We ran MGGAC on Si2Ge2N4SO (Cm) (2 + 2 superlattice) and found that its reciprocal of the direction-averaged inverse hole effective mass is 1.948 mₑ. We ran HSE06 on SrMgPH (P-6m2) (remark: doubtful: the cell's symmetry or starting geometry may have kept it from a lower structure) and found that its reciprocal of the direction-averaged inverse hole effective mass is 0.398 mₑ. We ran TASK on trigonal ordered Sr₀.₅Ca₀.₅AgP (P3̄m1) and found that its reciprocal of the direction-averaged inverse hole effective mass is 0.147 mₑ. We ran rev-vdW-DF2 on orthorhombic copper(I) dicyanamide (CuC₂N₃) (Cmcm) (remark: doubtful) and found that its reciprocal of the direction-averaged inverse hole effective mass is 1.089 mₑ.